DFT results

Q: What does DFT-r2SCAN give for Fe4Co3Ni [R-3m]?
A: The formation energy from the elements is -0.15 eV atom⁻¹.

Q: What does r2SCAN+U give for Fr₂KMnO₄ [P2₁/m]?
A: The decomposition energy per O₂ released is 5.86 eV per molecule and the weight fraction released as O₂ in the first step is 2.6 %.

Task: estimate the r2SCAN0 result for SiO₂ [C222₁].
Answer: formation energy from the elements -3.09 eV atom⁻¹
When SiO2 (tridymite) is measured, the formation enthalpy is -217.1 kcal/mol, or -3.138 eV/atom.

Task: estimate the DFT-r2SCAN result for KTiCl₃ [Pnma].
Answer: largest local moment 1.39 Bohr magnetons, magnetization 0.00 T and min(E_non-FM) − EFM -150 meV per magnetic atom

Q: What does r2SCAN+U give for LiCoCrO₄ [Imma]?
A: The magnetic moment is 0.00 Bohr magnetons per atom.

Q: What does DFT-PBEsol give for Ac₂AgCd [Fm3̄m]?
A: The Allen–Dynes logarithmic average frequency is 6.0 meV, the clean-limit London penetration depth is 58 nm, the intrinsic coherence length ξ0 is 169 nm, the Fermi-surface variation of the superconducting energy gap Δ is 76 % and the product λ⟨ω²⟩ of EPC constant and mean square phonon frequency is 40 meV².

Q: What does DFT-r2SCAN give for Rh2CuGa [Fm-3m]?
A: The magnetic moment is 0.00 Bohr magnetons per atom.

Task: estimate the r2SCAN+rVV10 result for PbSe [R3̄].
Answer: calculated density 7.56 g/cm3, E_compound − E_competing phases 121 meV atom⁻¹ and cohesive energy (E_coh) 3.45 eV atom⁻¹
Measurements on PbSe (Fm-3m) find a cohesive energy of 523 kJ/mol (heats of formation). Measurements on PbSe (clausthalite, cubic, Fm-3m) find a density of 8.1 g/cm³ (single crystal).

Q: What does DFT-PBE give for FeBe₂P₂ [P3̄m1]?
A: The volume is 11.2 A^3/atom.

Task: estimate the DFT-r2SCAN result for LiCdF₃ [Pnma].
Answer: calculated density 4.81 g/cm3, E_compound − E_competing phases 77 meV atom⁻¹ and cohesive energy (E_coh) 3.75 eV atom⁻¹

Q: What does DFT-PBE give for B4C [Cm]?
A: The bulk modulus K is 238 GPa.
When B4C (R-3m) is measured, the bulk modulus is 253.7 GPa (298 K).

Task: estimate the r2SCAN+U+rVV10 result for MnSiTeO₆ [P3̄1c].
Answer: magnetic moment 0.00 Bohr magnetons per atom

Q: What does DFT-r2SCAN give for Pb₂InTaO₆ [Fm3̄m]?
A: The electronic dielectric permittivity εel (r2SCAN meta-GGA) is 5.94.

Q: What does DFT-r2SCAN give for BaB2O4 [C2/c]?
A: The magnetic moment is 0.00 Bohr magnetons per atom.

Q: What does DFT-r2SCAN give for Sm3Te4 [I-43d]?
A: The formation energy from the elements is -1.63 eV atom⁻¹.

Q: What does DFT-r2SCAN give for MnIn₂GaO₆ [P6̄m2]?
A: The formation energy from the elements is -1.97 eV atom⁻¹.

Task: estimate the DFT-r2SCAN result for La₃SiTe₆ [P2/m].
Answer: magnetic moment 0.00 Bohr magnetons per atom

Task: estimate the r2SCAN+rVV10 result for RbGeTaS₅ [P1̄].
Answer: volume 24.8 A^3/atom

Task: estimate the DFT-PBE result for V₂SiS [P6̄m2].
Answer: shear modulus μ 96 GPa and elastic modulus 242 GPa

Q: What does PBE+U linear response give for CsVBr₃ [P6₃/mmc] (transition: Néel)?
A: The linear-response Curie–Weiss temperature ΘCW is -276 K.

Q: What does DFT-r2SCAN give for Hf₃As₂ [Pnma]?
A: The formation energy from the elements is -1.02 eV atom⁻¹.

Task: estimate the a learned potential result for Li₄Fe₃VO₈ [R3̄m] (pair: Fe Li).
Answer: energy change ΔE for the most favourable interchange of two atoms with a machine-learned force field 0.28 eV and relative energy of the lowest alternative ordering in a small cell (MLIP) 1 meV atom⁻¹

Task: estimate the r2SCAN+rVV10 result for KTlPb2S3 [P-1].
Answer: formation energy from the elements -0.73 eV atom⁻¹

Q: What does DFT-PBE give for Mn₂NiSi₆ [Cmmm] (no spin)?
A: The calculated density is 4.83 g/cm3, the cohesive energy (E_coh) is 4.74 eV atom⁻¹ and the DOS(EF) is 0.37 per eV per atom.

Task: estimate the DFT-r2SCAN result for Rh₂CdIn [Fm3̄m].
Answer: formation energy from the elements -0.38 eV atom⁻¹

Q: What does PBE force theorem give for CuSi₂O₅ [Cmc2₁] (transition: Curie)?
A: The paramagnetic Curie temperature θp (force theorem) is -61 K.

Q: What does DFT-r2SCAN give for Ti₄TcPtB₂ [I4/mcm]?
A: The magnetic moment is 0.00 Bohr magnetons per atom.

Task: estimate the DFT-r2SCAN result for tetragonal CsN3 [I4/mcm].
Answer: formation energy from the elements -0.19 eV atom⁻¹
When CsN3 (I4/mcm) is measured, the formation enthalpy is -9.92 kJ/mol.

Task: estimate the r2SCAN+U result for NiFeO(AsO4) [C2/c].
Answer: largest local moment 3.98 Bohr magnetons, magnetization 0.00 T and min(E_non-FM) − EFM -57.6 meV per magnetic atom

Q: What does DFT-PBE give for SrO₂ [I4/mmm]?
A: The formation energy from the elements is -1.87 eV atom⁻¹.
As measured, it has a formation enthalpy of -641.42 kJ/mol (298 K).

Task: estimate the HSE06+D3 result for SrGeOTeSe [P212121].
Answer: formation energy from the elements -1.51 eV atom⁻¹

Task: estimate the DFT-r2SCAN result for NdMnRhGe₂ [I4̄m2] (remark: 4f moments left out).
Answer: largest local moment 3.62 Bohr magnetons, magnetization 0.00 T, magnitude of the spin polarisation of the Fermi-level density of states 0.0 % and min(E_non-FM) − EFM -96.4 meV per magnetic atom